First-principles data

According to PBEsol, with HSE06's band energies, w-aluminum nitride has a thermopower magnitude at an electron density of 10¹⁸ cm⁻³ from the same model of 320 μV K⁻¹ and a m*_DOS (electrons, HSE06 bands) of 0.31 m_0.
According to PBEsol, with HSE06's band energies, rhombohedral AlZnSbTe (R3m) has a thermopower magnitude at an electron density of 10¹⁸ cm⁻³ from the same model of 240 μV K⁻¹ and a m*_DOS (electrons, HSE06 bands) of 0.17 m_0.